First-principles data

Boltzmann equation in r²SCAN+rVV10 gives Cd$_2$Se$_3$S [Pc, #7] a wave-like tunneling fraction of the lattice thermal conductivity at 300 K from the Boltzmann transport equation with r2SCAN of 13.17 %, a κ$_{ph}$ anisotropy ratio (max/min, 300 K, r2SCAN-BTE) of 1.08, a r2SCAN BTE phonon thermal conductivity κ$_{ph}$ in the direction of poorest heat conduction at 300 K of 1.55 W/m·K, an average phonon linewidth-to-frequency ratio at 300 K from the Boltzmann transport equation with r2SCAN of 4.02 % and an orientation-averaged phonon thermal conductivity at 300 K from r²SCAN Boltzmann transport calculations of 1.59 W/m·K.
Boltzmann equation in r²SCAN+rVV10 gives GeSiS3 [P21/c] a wave-like tunneling fraction of the lattice thermal conductivity at 300 K from the Boltzmann transport equation with r2SCAN of 7.08 %, a κ$_{ph}$ anisotropy ratio (max/min, 300 K, r2SCAN-BTE) of 3.43, a r2SCAN BTE phonon thermal conductivity κ$_{ph}$ in the direction of poorest heat conduction at 300 K of 1.00 W/m·K, an average phonon linewidth-to-frequency ratio at 300 K from the Boltzmann transport equation with r2SCAN of 2.15 % and an average κ$_{lat}$ (r2SCAN+vdW, 300 K) of 1.8 W/m·K.
Boltzmann equation in r²SCAN predicts that KNa$_8$V$_3$O$_3$S$_9$ [Cc, #9] has a wave-like tunneling fraction of the lattice thermal conductivity at 300 K from the Boltzmann transport equation with r2SCAN of 48.24 % and an average phonon linewidth-to-frequency ratio at 300 K from the Boltzmann transport equation with r2SCAN of 6.99 %.
Boltzmann equation in r²SCAN+rVV10 predicts that CuHg$_2$AlTe$_4$ [Pmn2$_1$, #31] has a wave-like tunneling fraction of the lattice thermal conductivity at 300 K from the Boltzmann transport equation with r2SCAN of 7.97 %, a κ$_{ph}$ anisotropy ratio (max/min, 300 K, r2SCAN-BTE) of 1.61, a r2SCAN BTE phonon thermal conductivity κ$_{ph}$ in the direction of poorest heat conduction at 300 K of 0.83 W/m·K, an average phonon linewidth-to-frequency ratio at 300 K from the Boltzmann transport equation with r2SCAN of 4.56 % and an orientation-averaged phonon thermal conductivity at 300 K from r²SCAN Boltzmann transport calculations of 1.06 W/m·K.
Boltzmann equation in r²SCAN+rVV10 gives Cd$_2$ZnBe$_7$Te$_{10}$ [C2, #5] a wave-like tunneling fraction of the lattice thermal conductivity at 300 K from the Boltzmann transport equation with r2SCAN of 1.44 %, a lattice thermal conductivity anisotropy κ$_{max}$/κ$_{min}$ at 300 K (dispersion-corrected r2SCAN) of 1.1, a lowest directional κ$_L$ at 300 K (r2SCAN+vdW) of 8.95 W/m·K, a mean relative phonon linewidth at 300 K (dispersion-corrected r2SCAN) of 0.6 % and an orientation-averaged phonon thermal conductivity at 300 K from r²SCAN Boltzmann transport calculations of 9.18 W/m·K.
Boltzmann equation in r²SCAN gives Al$_4$Rh$_2$O$_9$ [C2/m, #12] a wave-like tunneling fraction of the lattice thermal conductivity at 300 K from the Boltzmann transport equation with r2SCAN of 2.54 %, a κ$_{ph}$ anisotropy ratio (max/min, 300 K, r2SCAN-BTE) of 2.32, a r2SCAN BTE phonon thermal conductivity κ$_{ph}$ in the direction of poorest heat conduction at 300 K of 17.51 W/m·K, an average phonon linewidth-to-frequency ratio at 300 K from the Boltzmann transport equation with r2SCAN of 0.70 % and an avg. lattice thermal conductivity (LTC) at 300 K with the r2SCAN meta-GGA of 28.7 W/m·K.
Boltzmann equation in r²SCAN predicts that ScSeS [P$\bar{1}$, #2] has a wave-like tunneling fraction of the lattice thermal conductivity at 300 K from the Boltzmann transport equation with r2SCAN of 6.14 %, a κ$_{ph}$ anisotropy ratio (max/min, 300 K, r2SCAN-BTE) of 1.62, a r2SCAN BTE phonon thermal conductivity κ$_{ph}$ in the direction of poorest heat conduction at 300 K of 2.00 W/m·K, an average phonon linewidth-to-frequency ratio at 300 K from the Boltzmann transport equation with r2SCAN of 2.65 % and an orientation-averaged phonon thermal conductivity at 300 K from r²SCAN Boltzmann transport calculations of 2.72 W/m·K.
Boltzmann equation in r²SCAN+D4 gives 3R-WS2 [R3m] a wave-like tunneling fraction of the lattice thermal conductivity at 300 K from the Boltzmann transport equation with r2SCAN of 0.02 %, an average κ$_{lat}$ (r2SCAN+vdW, 300 K) of 132.0 W/m·K and an average phonon linewidth-to-frequency ratio at 300 K from the Boltzmann transport equation with r2SCAN of 0.14 %. In the lab, WS2 (P63/mmc) shows a thermal conductivity of 53 W/(m K) (bilayer).
Boltzmann equation in r²SCAN gives LaCuO2 [Pnma] a wave-like tunneling fraction of the lattice thermal conductivity at 300 K from the Boltzmann transport equation with r2SCAN of 4.89 %, a κ$_{ph}$ anisotropy ratio (max/min, 300 K, r2SCAN-BTE) of 1.76, a r2SCAN BTE phonon thermal conductivity κ$_{ph}$ in the direction of poorest heat conduction at 300 K of 3.16 W/m·K, an average phonon linewidth-to-frequency ratio at 300 K from the Boltzmann transport equation with r2SCAN of 2.36 % and an avg. lattice thermal conductivity (LTC) at 300 K with the r2SCAN meta-GGA of 4.4 W/m·K.
Boltzmann equation in r²SCAN+rVV10 predicts that α-arsenic triselenide has a wave-like tunneling fraction of the lattice thermal conductivity at 300 K from the Boltzmann transport equation with r2SCAN of 4.00 %, a κ$_{ph}$ anisotropy ratio (max/min, 300 K, r2SCAN-BTE) of 4.79, a r2SCAN BTE phonon thermal conductivity κ$_{ph}$ in the direction of poorest heat conduction at 300 K of 0.69 W/m·K, an average phonon linewidth-to-frequency ratio at 300 K from the Boltzmann transport equation with r2SCAN of 1.20 % and an average κ$_{lat}$ (r2SCAN+vdW, 300 K) of 1.9 W/m·K. In experiments on As2Se3 (phase not stated), the thermal conductivity is 1.4 W/(m K) (polycrystal, 300 K, approximate value).
Boltzmann equation in r²SCAN+rVV10 gives Ag$_2$ZnSnS$_4$ (silver zinc tin sulfide) [Pmn2$_1$, #31] a wave-like tunneling fraction of the lattice thermal conductivity at 300 K from the Boltzmann transport equation with r2SCAN of 9.93 %, a κ$_{ph}$ anisotropy ratio (max/min, 300 K, r2SCAN-BTE) of 2.13, a r2SCAN BTE phonon thermal conductivity κ$_{ph}$ in the direction of poorest heat conduction at 300 K of 0.88 W/m·K, a mean relative phonon linewidth at 300 K (dispersion-corrected r2SCAN) of 3.4 % and an orientation-averaged phonon thermal conductivity at 300 K from r²SCAN Boltzmann transport calculations of 1.29 W/m·K.
Boltzmann equation in r²SCAN gives ZnGa$_2$GeN$_4$ [I$\bar{4}$, #82] a wave-like tunneling fraction of the lattice thermal conductivity at 300 K from the Boltzmann transport equation with r2SCAN of 0.14 %, a κ$_{ph}$ anisotropy ratio (max/min, 300 K, r2SCAN-BTE) of 1.03, a r2SCAN BTE phonon thermal conductivity κ$_{ph}$ in the direction of poorest heat conduction at 300 K of 85.72 W/m·K, an average phonon linewidth-to-frequency ratio at 300 K from the Boltzmann transport equation with r2SCAN of 0.32 %, an orientation-averaged phonon thermal conductivity at 300 K from r²SCAN Boltzmann transport calculations of 87.23 W/m·K and an average lattice thermal conductivity at 300 K for a grain size of 20 nm (r2SCAN) of 10.8 W/m·K.
Boltzmann equation in r²SCAN predicts that rock salt magnesium oxide has a wave-like tunneling fraction of the lattice thermal conductivity at 300 K from the Boltzmann transport equation with r2SCAN of 0.00 %, a κ$_{ph}$ anisotropy ratio (max/min, 300 K, r2SCAN-BTE) of 1.00, a r2SCAN BTE phonon thermal conductivity κ$_{ph}$ in the direction of poorest heat conduction at 300 K of 58.11 W/m·K, an average phonon linewidth-to-frequency ratio at 300 K from the Boltzmann transport equation with r2SCAN of 0.70 % and an orientation-averaged phonon thermal conductivity at 300 K from r²SCAN Boltzmann transport calculations of 58.11 W/m·K. Experimentally, it has a thermal conductivity of 38 W/(m K) (ceramic, 298 K).
Boltzmann equation in r²SCAN gives BiZrO$_4$ [P$\bar{1}$, #2] a wave-like tunneling fraction of the lattice thermal conductivity at 300 K from the Boltzmann transport equation with r2SCAN of 23.45 %, a κ$_{ph}$ anisotropy ratio (max/min, 300 K, r2SCAN-BTE) of 1.18, a r2SCAN BTE phonon thermal conductivity κ$_{ph}$ in the direction of poorest heat conduction at 300 K of 2.13 W/m·K, an average phonon linewidth-to-frequency ratio at 300 K from the Boltzmann transport equation with r2SCAN of 3.16 % and an avg. lattice thermal conductivity (LTC) at 300 K with the r2SCAN meta-GGA of 2.3 W/m·K.
Boltzmann equation in r²SCAN gives LiAgIn$_2$Te$_4$ [Pc, #7] a wave-like tunneling fraction of the lattice thermal conductivity at 300 K from the Boltzmann transport equation with r2SCAN of 3.27 %, a κ$_{ph}$ anisotropy ratio (max/min, 300 K, r2SCAN-BTE) of 1.10, a r2SCAN BTE phonon thermal conductivity κ$_{ph}$ in the direction of poorest heat conduction at 300 K of 1.74 W/m·K, a r2SCAN average phonon linewidth-to-frequency ratio at 300 K of 1.9 % and an orientation-averaged phonon thermal conductivity at 300 K from r²SCAN Boltzmann transport calculations of 1.83 W/m·K.
Boltzmann equation in r²SCAN+rVV10 predicts that Cs$_5$SnBi$_2$P [Pnma, #62] has a wave-like tunneling fraction of the lattice thermal conductivity at 300 K from the Boltzmann transport equation with r2SCAN of 52.22 %, a κ$_{ph}$ anisotropy ratio (max/min, 300 K, r2SCAN-BTE) of 1.45, a r2SCAN BTE phonon thermal conductivity κ$_{ph}$ in the direction of poorest heat conduction at 300 K of 0.16 W/m·K, an average phonon linewidth-to-frequency ratio at 300 K from the Boltzmann transport equation with r2SCAN of 7.68 % and an average κ$_{lat}$ (r2SCAN+vdW, 300 K) of 0.20 W/m·K.